| Crystal | Symmetry | Case | Method | Remark | E(4+/2+) - E<sub>VBM</sub> [eV] |
|---|---|---|---|---|---|
| HfO<sub>2</sub> | P4<sub>2</sub>/nmc | interstitial W atom | G₀W₀@r²SCAN + r²SCAN relaxation energies | a lower state may be missing; spin-orbit coupling matters here, and is left out; less sure for a partly filled d or f shell; the host's gap may be too narrow; not converged with the cell's size; not checked against measurements | 3.35 |